Calculated properties

r2SCAN predicts that Ca2La2Ag2SeS5 in Cm has an average Ca-site bond length (first coordination sphere) of 3.024 Å.